formula & symmetry & system & functional & result \\
\hline
Ni3B & Cmcm & - & SevenNet-l3i5 (machine-learned potential) & GH 75.37 GPa; Young's modulus E in the Hill approximation 203.1 GPa; νH 0.347; polycrystalline longitudinal sound velocity 6.225 km s⁻¹; shear sound speed (polycrystalline) 3.011 km s⁻¹; Debye temperature from elastic wave velocities 478.6 K \\
Ca3Bi2Sb & P-31m & neutral Sb self-interstitial (Sb_{i}), 36-atom supercell & optB88-vdW & calculated energy gap between occupied and unoccupied states 0.000 eV \\